Q: What does r2SCAN ΔSCF give for an In atom (with a share of the trapped electrons; neighbours O at 2.15, 2.18, 2.25 and 2.29 Å; nearest metal In at 2.82 Å; 4.57 Å from the defect) at interstitial H (charge -1; as a hydroxyl; nearest metals In at 2.5 Å, In at 2.5 Å, In at 2.6 Å, Zn at 2.9 Å and Ga at 3.1 Å) in amorphous InGaZnO4 (a-InGaZnO4) (remark: not checked against measurements; a learned potential made the glass; metals trap two of the electrons, and in HSE06 such forms are almost never as stable as charge +1; includes a lasting rearrangement of the glass; without the cell's charged background, about 0.2 eV higher per unit of positive charge)?
A: The core-level In 3d binding-energy shift (relative to its element's mean in the defect-free film) is -0.25 eV.